Simulation summary

Compound & Symmetry & Case & Theory & Remark & Result \\
\hline
hexagonal GeO2 & - & yttrium-silicon pair (Y_Ge–Si_Ge), charge 0, spin 1/2, about C1 symmetry, nucleus: O with 1 Ge at 1.80 Å and 1 Y at 2.48 Å, with the most spin & r²SCAN on HSE06 geometries & a lower, rearranged state exists & ¹⁷O NQCC -12.9 MHz; site spin magnetisation (Voronoi-cell integration) 0.858 electrons \\
LiF & Fm-3m & in tension along [111], other stresses relaxed & r2SCAN & past the first instability in r2SCAN & dilatation at 47.5% applied strain in tension 59.3 %; dilatation at 50% applied strain in tension 64.4 %; dilatation at 52.5% applied strain in tension 69.2 %; dilatation at 55% applied strain in tension 74.2 %; dilatation at 57.5% applied strain in tension 80.1 % \\